Simulation summary

With r2SCAN+rVV10, we obtain for the (013) surface of ZrNb2H6 (Immm) a γ_surf of 1.48 J m-2.
With r2SCAN+rVV10, we obtain for a (1 0 2)-oriented surface of LaTeCl (#62) a γ_surf of 0.66 J m-2.
With r2SCAN meta-GGA, we obtain for LiCu₂Ga₄ (#123) a shear modulus of 45 GPa and an elastic modulus of 113 GPa.
Calculations on a (0 0 1)-oriented surface of Ba₃Fe₂O₆ (#139) with r2SCAN meta-GGA yield an ionization potential of 3.28 eV.